| crystal | system | functional | remark | closest H···Ru contact, H of the molecule to Ru of the surface [angstrom] | adsorption-induced strain of the molecule's most stretched H–H bond [%] | net QTAIM (Bader) charge of the adsorbed species [e] |
|---|---|---|---|---|---|---|
| clean Ru(0001) | H2 adsorbed on a full inhibitor layer of trimethoxy(propyl)silane (bound by Si(nPr)(OMe)3 → SiC6H15O3* + ½ H2; 1.9 per nm²), 1.57 nm² of surface per supercell | r2SCAN+rVV10 | the adsorbed molecule has a nearly broken bond; the reference surface relaxed to a lower form | 1.69 | 26 | -0.08 |